DFT results

* Ge(100)(2×1) with two H atoms per dimer (one on each Ge), etch step (*Ge)2(*GeH)Ge• + CHF3(g) → (*Ge)2(*GeH)GeF + CHF2(g) (the dangling bond taking F from CHF3), periodic slab with a lateral area of 1.28 nm²: transition-state theory on r2SCAN+rVV10 (remark: this method missed its lab check on barriers; semilocal DFT tends to lower or remove radicals' barriers) decadic logarithm of the barrier-crossing frequency per vacant site in s⁻¹ from the gas at 1 Torr and 25 °C -17.3, decadic logarithm of the barrier-crossing frequency per vacant site in s⁻¹ from the gas at 1 Torr and 250 °C -8.4, decadic logarithm of the barrier-crossing frequency per vacant site in s⁻¹ from the gas at 1 Torr and 600 °C -3.4, log10 of the rate constant in s⁻¹ for reaction from the adsorbed state at 25 °C -10.1, log10 of the rate constant in s⁻¹ for reaction from the adsorbed state at 250 °C -0.1
* α-cristobalite SiO2(101) surface with 4.9 single silanol groups/nm², reaction OH* + EtOH → OEt* + H2O (surface group's replacement), periodic cell with a 1.63 nm² cross section: transition-state theory on r2SCAN+rVV10 (remark: not checked against measurements) log10 of the number of barrier crossings per second per free site from the gas at 1 Torr and 100 °C -7.4, log10 of the number of barrier crossings per second per free site from the gas at 1 Torr and 200 °C -5.8, log10 of the number of barrier crossings per second per free site from the gas at 1 Torr and 300 °C -4.7, log10 of the number of barrier crossings per second per free site from the gas at 1 Torr and 400 °C -4.0, log10 of the rate constant (s⁻¹) for reaction from the adsorbed state at 100 °C -6.4, log10 of the rate constant (s⁻¹) for reaction from the adsorbed state at 200 °C -2.5